Calculations on a neutral Ge-on-Rh antisite in La5Rh2Ge (space group Fmmm) (32-atom cell) with DFT (PBEsol) yield a DOS near EF (about ±0.4 eV) of 0.918 states/eV per atom.
Calculations on a neutral copper vacancy in CuInNi₂ (space group I4̄m2) (32-atom supercell) with OFR2 yield a DOS near EF (about ±0.4 eV) of 0.837 states/eV per atom.
Calculations on P substituting for Te in Sc2Pd8Te (space group P4/mmm) (1 in 4) with r2SCAN+D3(BJ)+SOC yield a DOS near EF (about ±0.4 eV) of 0.276 states/eV per atom.
With r2SCAN+rVV10, we obtain for selenium-site tellurium (next to 1 Mo and 2 Ti) in Mo₂NbSe₈Ti (space group Pmm2) (substituted fraction x = 1/16) a DOS near EF (about ±0.4 eV) of 0.571 states/eV per atom.
Calculations on Ca3LaGe2 (space group Pmc21) with r2SCAN+D3(BJ)-ATM yield a DOS near EF (about ±0.4 eV) of 0.699 states/eV per atom.
With rMS-RPBEl, we obtain for niobium-site vanadium in 2H-NbSe₂ (substituted fraction x = 1/8) a DOS near EF (about ±0.4 eV) of 0.576 states/eV per atom, a spin polarisation of the electronic states near the Fermi level of 2.36 %, a net spin magnetisation per cell of 2.307 Bohr magnetons and a maximum local spin moment of 1.597 Bohr magnetons.
Calculations on a neutral Au vacancy in ZrAuCu4 (space group F-43m) (24-atom cell) with hybrid DFT (HSE06) yield a DOS near EF (about ±0.4 eV) of 0.372 states/eV per atom.
Calculations on cobalt-site zinc (site 1 of 4) in Co₇Fe₃ (space group P6̄m2) (14.3% Zn-doped) with DFT (r2SCAN) yield a DOS near EF (about ±0.4 eV) of 0.860 states/eV per atom, a spin polarisation of the electronic states near the Fermi level of -67.58 %, a net spin magnetisation per cell of 18.16 Bohr magnetons and a maximum local spin moment of 2.730 Bohr magnetons.
With BEEF-vdW, we obtain for ordered RuGe₀.₂₅Si₀.₇₅ (space group P4/mmm) a DOS near EF (about ±0.4 eV) of 0.169 states/eV per atom.
Calculations on bismuth-site tin in Bi₄U₃ (space group I4̄3d) (12.5% Sn-doped) with MGGAC yield a DOS near EF (about ±0.4 eV) of 0.733 states/eV per atom, a spin polarisation of the electronic states near the Fermi level of 21.30 %, a net spin magnetisation per cell of 15.69 Bohr magnetons and a maximum local spin moment of 2.622 Bohr magnetons.
With HISS, we obtain for aluminum-site zinc in AlRu₄Ta₃ (space group P4/mmm) (substituted fraction x = 1/4) a DOS near EF (about ±0.4 eV) of 0.349 states/eV per atom.
Calculations on BaSi₂Zn₆ (space group P4/mmm) with r2SCAN+D4 yield a DOS near EF (about ±0.4 eV) of 0.247 states/eV per atom.
Calculations on neutral interstitial nitrogen in As₂RhZr₆ (space group P31m) (27-atom supercell) with AM05 yield a DOS near EF (about ±0.4 eV) of 0.684 states/eV per atom.
Calculations on Ta15GeCo8 (space group Imm2) with DFT (PBEsol) (remark: doubtful: the average over energy may be far from the value at the Fermi level itself, and can even change the other way) yield a DOS near EF (about ±0.4 eV) of 0.912 states/eV per atom.
With r2SCAN+SOC, we obtain for AuCa₂Sr₂ (space group C2/m) a DOS near EF (about ±0.4 eV) of 0.977 states/eV per atom.
Calculations on magnesium-site indium (10-fold site) in Mg₄PtSn (space group R3̄m) (6.25% In-doped) with rev-vdW-DF2 (remark: doubtful: the k-mesh, or the interpolation on it, may be too coarse) yield a DOS near EF (about ±0.4 eV) of 0.344 states/eV per atom.